Computed values

reaction 5 AlH3(N(CH3)3)(g) + ZrBr4(g) → ZrAl3(s) + 2 AlHBr2(g) + 5 N(CH3)3(g) + 13/2 H2(g) | RPBE//rev-vdW-DF2 (remark: this method missed its lab check, putting depositions too far uphill) | electronic reaction energy -0.67 eV | reaction free energy with each gas at 1 bar (200 °C) -5.40 eV | reaction free energy with each gas at 1 bar (300 °C) -6.31 eV | reaction free energy with each gas at 1 bar (400 °C) -7.22 eV